We ran r2SCAN+rVV10 on Al+Ta co-substituted ZrO₂ with the tetragonal P42/nmc structure (cation-site fractions: 6.25% Al, 6.25% Ta) (on a (001) polar-phase template at +2% epitaxial strain, in its own energetically favored orientation, one Zr₂₈Al₂Ta₂O₆₄ quasirandom configuration) (remark: the tetragonal cell is distorted, and is tetragonal only on average) and found that its theoretical density is 5.990 g/cc and its effective infrared-active mode frequency is 271 cm⁻¹.

When As substituting for Sb at an intrinsic stacking fault (ISF) on (111) in cubic aluminium antimonide (AlSb) (F4̄3m) (q = 0, with respect to the same defect in the bulk) is calculated with r2SCAN (VASP) (remark: not checked against measurements), the site energy at 0.5 Å from the fault center toward the anion face (hexagonal stacking) is 0.021 eV, the E_site at d = 3.1 Å from the fault center (cation-face side, hexagonal layer) is 0.016 eV, the relative energy of the site in a cubic-stacked layer 4.0 Å from the fault centre towards the anion-terminated face is 0.007 eV and the relative energy of the site in a cubic-stacked layer 11.2 Å from the fault centre towards the anion-terminated face is 0.000 eV.

When the Hᵢ–Cᵢ complex in diamond cubic elemental silicon (minimum-energy configuration at every charge state) is calculated with DD-r2SCAN, the lowest of the three principal elastic dipole components, charge -1, Fermi level pinned to the VBM (positive = lattice dilation) is -5.6 eV, the middle principal elastic dipole moment at charge -1, Fermi level at VBM (sign convention: positive expands the crystal) is 3.0 eV and the maximum eigenvalue of the elastic dipole tensor P_ij for q = -1 and E_F = E_VBM (positive = expansive) is 14.4 eV.

We ran scalar-relativistic PBE0 on the B + Al system (two neutral atoms in free space) (lowest electronic state found, classical scattering, repulsive part of the potential, vs. center-of-mass energy) (remark: not checked against measurements) and found that its momentum-transfer cross section at 100 eV is 1.69 Å², its momentum-transfer cross section at 300 eV is 0.809 Å², its momentum-transfer cross section at 1000 eV is 0.318 Å² and its momentum-transfer cross section at 3000 eV is 0.105 Å².

We ran PBEsol on disorder due to antisite defects in cubic Sc-Al compound ScAl (Pm3̄m) (chemical long-range order 0.75 on a scale from 0 for random to 1 for ordered) (remark: run without spin, though such a defect may be magnetic) and found that its DOS at E_F is 0.77 states/(eV atom) and its excess energy per atom over the defect-free crystal is 0.094 eV atom⁻¹.

When the reaction O-H* + MoCl5 → O-MoCl4* + HCl at a full inhibitor layer of pyrrole (bound by pyrrole + OH* → C4H4N* + H2O; 2.7 per nm²) on amorphous Al2O3 with 7.2 OH per nm² (1.11 nm² cell, gas at 10 Pa) is calculated with transition-state theory on HSE06-D3(BJ)//r2SCAN+rVV10 (remark: not checked against measurements; from a constrained structure, not a true saddle; its electronic state is in doubt; one patch of a glass that a learned potential made; the separated products may be too high; the slab has a lower form; the true top may be higher; with estimated vibrations), the log10 of the site-normalized net reaction rate in s⁻¹ at 250 °C, with competing channels neglected is 4.1, the log10 of the site-normalized net reaction rate in s⁻¹ at 400 °C, with competing channels neglected is 4.0 and the log10 of the site-normalized net reaction rate in s⁻¹ at 550 °C, with competing channels neglected is 3.2.

We ran LAK on r2SCAN geometries on a Ga atom (neighbours O at 1.82, 1.84 and 1.84 Å; H at 1.62 Å; nearest metal Zn at 2.71 Å; 1.62 Å from the defect) at an O vacancy holding one H (charge 0; as H on metal; the missing O was bonded to 1 In, 1 Ga and 1 Zn; nearest metals In at 1.8 Å, Zn at 2.0 Å, Ga at 2.3 Å, In at 3.7 Å and Zn at 4.1 Å) in InGaZnO₄ in a low-density amorphous state at 4.75 g/cm³ (remark: not checked against measurements; a learned potential made the glass; the isotropic part lacks core polarization; this form is never the stable one in HSE06) and found that its ⁶⁹Ga isotropic hyperfine coupling constant is 591 MHz, its smallest-magnitude principal value of the ⁶⁹Ga hyperfine tensor is 557 MHz, its principal value of A(⁶⁹Ga) with the second-largest magnitude is 558 MHz and its largest-magnitude ⁶⁹Ga A-tensor principal component is 659 MHz.

When the reaction SiCl2I2* → SiCl2I* + I* on Si-terminated C49-TiSi2(021) (axes a < c < b) is calculated with RPBE//rev-vdW-DF2, the saddle-point energy with respect to the gaseous reactant is 0.43 eV.